DFT results

We ran r2SCAN+rVV10 on W4Cr9 (R-3m) (-2.4% biaxial strain in the (0001) plane) and found that its density of states N(E) averaged over approximately EF ± 0.4 eV is 0.998 states/eV per atom, its ΔE vs. the undeformed cell is 26.58 meV per atom and its average in-plane stress (σxx + σyy)/2 (tensile > 0) is -14.28 GPa.
We ran HSE06 on HfTi2PdNi3P4 (Pm) (at 4 GPa) and found that its density of states N(E) averaged over approximately EF ± 0.4 eV is 0.167 states/eV per atom.
When Cr2FePt9 (P4/mmm) is calculated with r2SCAN, the density of states N(E) averaged over approximately EF ± 0.4 eV is 0.912 states/eV per atom, the spin polarisation in the vicinity of the Fermi level is 37.41 %, the Voigt–Reuss–Hill shear modulus is 96.50 GPa, the isotropic Young's modulus in the Voigt–Reuss–Hill (VRH) scheme is 255.8 GPa, the elastic tensor component C11 is 343.8 GPa and the elastic tensor component C12 is 193.7 GPa.
We ran r2SCAN on Ta4CO2N (P4/mmm) and found that its density of states N(E) averaged over approximately EF ± 0.4 eV is 0.414 states/eV per atom.
When Mg3PbH2 (Cmcm) is calculated with HSE06, the density of states N(E) averaged over approximately EF ± 0.4 eV is 0.061 states/eV per atom, the Voigt–Reuss–Hill shear modulus is 25.56 GPa, the isotropic Young's modulus in the Voigt–Reuss–Hill (VRH) scheme is 65.24 GPa, the Voigt-Reuss-Hill Poisson ratio ν_VRH is 0.276, the longitudinal wave velocity of the polycrystalline aggregate is 4.126 km/s and the polycrystalline shear wave velocity is 2.295 km/s.
We ran SCAN on WV3O8 (P2/m) (+2.4% shear strain between [010] and [001]) and found that its density of states N(E) averaged over approximately EF ± 0.4 eV is 0.355 states/eV per atom, its spin polarisation in the vicinity of the Fermi level is 88.65 % and its maximum atom-resolved spin moment is 1.403 Bohr magnetons.
We ran PBEsol on W2CoIr (Pmma) (-0.75% biaxial strain in the (010) plane) and found that its density of states N(E) averaged over approximately EF ± 0.4 eV is 0.771 states/eV per atom, its ΔE vs. the undeformed cell is 3.412 meV per atom and its average in-plane stress (σxx + σyy)/2 (tensile > 0) is -5.077 GPa.
When NiAgB2F8 (P-3m1) (on the lattice of PdAgB2F8) is calculated with PBEsol, the density of states N(E) averaged over approximately EF ± 0.4 eV is 0.304 states/eV per atom, the spin polarisation in the vicinity of the Fermi level is -77.03 % and the maximum atom-resolved spin moment is 1.165 Bohr magnetons.
When C10H4Bi2S2 (P21/c) (+2% biaxial strain in the (001) plane, other dimensions held) is calculated with r2SCAN+D3(BJ), the density of states N(E) averaged over approximately EF ± 0.4 eV is 0.096 states/eV per atom, the ΔE vs. the undeformed cell is 2.321 meV per atom and the average in-plane stress (σxx + σyy)/2 (tensile > 0) is 1.248 GPa.
When Nb3VCr2Co2 (Fmm2) is calculated with r2SCAN+rVV10, the density of states N(E) averaged over approximately EF ± 0.4 eV is 0.956 states/eV per atom.
We ran LDA on Hf3TaS2Te5Se (Pm) and found that its density of states N(E) averaged over approximately EF ± 0.4 eV is 0.409 states/eV per atom.
When Cr3MnSe8 (R-3m) (-4.5% biaxial strain in the (0001) plane) is calculated with vdW-DF2, the density of states N(E) averaged over approximately EF ± 0.4 eV is 0.533 states/eV per atom, the spin polarisation in the vicinity of the Fermi level is 63.33 % and the maximum atom-resolved spin moment is 2.839 Bohr magnetons.
We ran PBEsol on AgCu2MnSe4 (Ama2) and found that its density of states N(E) averaged over approximately EF ± 0.4 eV is 0.546 states/eV per atom, its spin polarisation in the vicinity of the Fermi level is 42.45 %, its maximum atom-resolved spin moment is 2.662 Bohr magnetons and its relative energy E_rel (reference: I-42m ordering) is 12.07 meV per atom.
We ran r2SCAN on ordered WFe3Si0.5Ge1.5 (I4mm) (-1.2% biaxial strain in the (001) plane) and found that its density of states N(E) averaged over approximately EF ± 0.4 eV is 0.546 states/eV per atom, its ΔE vs. the undeformed cell is 4.851 meV per atom and its average in-plane stress (σxx + σyy)/2 (tensile > 0) is -5.511 GPa.
We ran v2-sregTM on ScGeTe4 (Cmc21) and found that its density of states N(E) averaged over approximately EF ± 0.4 eV is 0.416 states/eV per atom.
When Pt2P (P4/mmm) is calculated with HSE12s, the density of states N(E) averaged over approximately EF ± 0.4 eV is 0.302 states/eV per atom.